DFT results

Calculations on orthorhombic CaMgB14 (Imma) with r2SCAN shifted to the HSE06 gap yield a static index of refraction (electronic only) of 2.93, an electronic part of the relative permittivity (εel) of 8.56, a real part of the complex refractive index at 589 nm of 3.14, a Δn (long-wavelength limit) of 0.143, a Δn(589 nm) of 0.183 and a direct absorption edge (α = 1 μm⁻¹) of 2.73 eV.
With r2SCAN+U shifted to the HSE06 gap, we obtain for monoclinic La2NiGaO6 (C2/m) a calculated optical absorption onset relative to Eg of 0.59 eV, a direct absorption edge (α = 10 μm⁻¹) of 2.21 eV, a direct-transition absorption coefficient α(589 nm) of 0.00 per μm and an ideal solar conversion efficiency of a 0.5 micron thick PV cell without phonon-assisted absorption of 13.2 %.
With r2SCAN+U, we obtain for monoclinic Mn2Si2O7 (C2/m) (remark: elastically unstable) a stiffness matrix element C44 of 92.7 GPa, a stiffness matrix element C55 of 79.8 GPa, a stiffness matrix element C66 of 2.2 GPa, a stiffness matrix element C15 of 32.8 GPa, a stiffness matrix element C25 of 31.3 GPa and a stiffness matrix element C35 of 51.5 GPa.
With r2SCAN+rVV10, we obtain for tetragonal AuSn3Se4 (I4/mmm) a DOS at EF with SOC of 0.31 per eV per atom.
Calculations on Y4InS2 (Cmcm) with r2SCAN+rVV10 yield an avg. Bader charge (Y) of 1.48 e, an avg. Bader charge (In) of -2.14 e and an avg. Bader charge (S) of -1.79 e.
With r2SCAN, we obtain for monoclinic Ca2RhIrO6 (C2/m) a stiffness matrix element C46 of 9.9 GPa.
Calculations on cubic Ta3Ni20B6 (Fm-3m) with r2SCAN yield a formation energy from the elements of -0.4 eV per atom.
With HSE06, we obtain for monoclinic CsTl2MnBr8 (P2/m) a calculated band gap of 0.0 eV.
With r2SCAN, we obtain for triclinic CaAu6Sn (P-1) an avg. Bader charge (Ca) of 1.47 e, an avg. Bader charge (Au) of -0.39 e and an avg. Bader charge (Sn) of 0.87 e.
With r2SCAN shifted to the HSE06 gap, we obtain for rhombohedral Na4DyPu3S8 (R-3m) (remark: 4f levels left out) a calculated optical absorption onset relative to Eg of 0.01 eV, a direct absorption edge (α = 10 μm⁻¹) of 2.90 eV, a direct-transition absorption coefficient α(589 nm) of 0.00 per μm and an ideal solar conversion efficiency of a 0.5 micron thick PV cell without phonon-assisted absorption of 15.7 %.
Calculations on NH4TlCl4 (I41/a) with r2SCAN+rVV10 yield an elastic shear modulus of 5.5 GPa, a Young modulus of 15.0 GPa, a Poisson ratio (ν) of 0.35, a ρ of 3.27 g/cm^3, a bulk modulus of elasticity of 16.9 GPa and a Ranganathan–Ostoja-Starzewski anisotropy index of 1.2.
With r2SCAN+U, we obtain for trigonal Rb3CeNb2O8 (P-3m1) a magnetic moment of 0.1 μ_B/atom.
With r2SCAN, we obtain for cubic CaRu4P12 (Im-3) an unscreened plasma frequency of 1.87 eV, a root-mean-square Fermi velocity of 3.27 ×10⁵ m/s and a resistivity–mean free path product (ρλ) of 52.1 ×10⁻¹⁶ Ω m².
With r2SCAN, we obtain for tetragonal SrAu3Ge (P4/nmm) an absorptive part of the interband relative permittivity at 0.5 eV of 24, an absorptive part of the interband relative permittivity at 0.75 eV of 23, an absorptive part of the interband relative permittivity at 1 eV of 28, an absorptive part of the interband relative permittivity at 1.25 eV of 22, an absorptive part of the interband relative permittivity at 1.5 eV of 20 and an absorptive part of the interband relative permittivity at 2 eV of 17.
With r2SCAN, we obtain for orthorhombic Ti6Fe5Pt (Cmmm) a worst-axis ρ0λ of 12.4 ×10⁻¹⁶ Ω m² and a charge-current spin polarization Pj of 70 %.
With r2SCAN, we obtain for TbCuW2O8 (P-1) a stiffness matrix element C11 of 180 GPa, a stiffness matrix element C12 of 108 GPa, a stiffness matrix element C13 of 103 GPa, a stiffness matrix element C22 of 202 GPa, a stiffness matrix element C23 of 76.1 GPa and a stiffness matrix element C33 of 166 GPa.